Computed values

Within PBEsol, a neutral Si_Mo center in tetragonal VW2MoSi8 in P4/mmm (48 atoms per supercell) is found to have a density of states within about 0.4 eV of the Fermi level of 0.270 states/eV per atom.
Within MN15-L, monoclinic Ca2ScAgTe4 in P2/m is found to have a hole mass (harmonic mean over directions) of 0.427 m_e.
Within r²SCAN, a neutral Vac_O center (next to 1 Co and 1 Te) in rhombohedral Ba2La2CoTe2O12 in R-3 (38 atoms per supercell) is found to have a net spin moment of the cell of 6 μB and a largest spin moment on one atom of 2.627 μB.
A neutral Vac_Al center (site 1 of 2) in orthorhombic Co2NiCuAl4 in Amm2 (32 atoms per supercell) was studied in HSE06, where its density of states within about 0.4 eV of the Fermi level equals 0.315 states/eV per atom.
trigonal Zr2TaSiC4 in P3m1 was studied in r²SCAN, where its energy of formation equals -0.2 eV/atom.
The (100) surface of Mg2Zn3S5 in Imm2 (5.8 Å film) was studied in HISS (remark: doubtful: it includes the strain energy of another functional's geometry), where its surface energy equals 0.6 J/m2.
Co substituting for Si (site 3 of 4) in GeSi7 in P-4m2 (1 in 28) was studied in MACE-MPA-0 (machine-learned potential), where its substitution energy equals 1.1 eV.
tetragonal Ni2MnGa in I4/mmm was studied in PBEsol, where its density of states within about 0.2 eV of the Fermi level equals 0.444 states/eV per atom, its mean Fermi velocity equals 4.527 10⁵ m/s, its spin polarisation near the Fermi level equals 6.97 % and its largest spin moment on one atom equals 3.165 μB. In experiments on Ni2MnGa (L2_1, Fm-3m), the ordered moment is 2.74 μB (for Mn, extrapolated to 0 K, polarised neutron scattering).
Within HSE03, the (100) surface plane of tetragonal Ca2CuFeO3Se in P4/nmm (3.8 Å thin film) is found to have a theoretical band gap of 0.0 eV.
Within r²SCAN+SOC, a Hf_Ba center (next to 2 Ag and 10 Ga) in orthorhombic Ba2AgGa3 in Fmmm (1 in every 8 substituted) is found to have a density of states within about 0.4 eV of the Fermi level of 0.464 states/eV per atom.
Within r²SCAN, a neutral Vac_Pt center (site 3 of 4) in tetragonal Ta2Pt9Ag in P4/mmm (supercell size: 24 atoms, reference: pure elements) is found to have a defect formation energy of 1.9 eV.
Within PET-OMat-S (machine-learned potential), tetragonal Fe5Sb4 in I4/m is found to have a lowest optical phonon at the zone centre (negative if imaginary) of 73.64 cm⁻¹.